Simulation summary

Compound	Method	Length of the Nb-Cl bond to the dissociating ligand before dissociation [Å]	Total Mayer-Wiberg bond order to the leaving ligand	Compliance-based force constant of the bond that breaks [N/m]	net Bader charge on the leaving group in the reactant [e]	Electronic dissociation energy to unrelaxed fragments [kJ/mol]
the gas-phase reaction NbCl5 → NbCl4 + Cl	PBE0-D3(BJ)	2.312	0.95	216	-0.51	358